First-principles data

Task: estimate the PBE result for CdZn2S3 (P3m1) (+2.4% biaxial strain in the (0001) plane).
Answer: static relative permittivity 10.6

Q: What does PBEsol give for ScBi2FeO6 (R3) (-0.75% uniaxial strain along [0001]) (remark: not the ground state)?
A: The softest optical mode frequency at q = 0 (negative if unstable) is 83.97 cm^-1.

Task: estimate the vdW-DF-C09 result for ScBN2 (No. 187).
Answer: D(E) averaged from about 0.2 eV below to about 0.2 eV above EF 0.432 states/eV per atom

Q: What does PBE give for RuIr (Pm-3m) (on the lattice of RuTa) (remark: doubtful)?
A: The D(E) averaged from about 0.2 eV below to about 0.2 eV above EF is 1.517 states/eV per atom and the avg. Fermi velocity vF is 4.314 10⁵ m/s.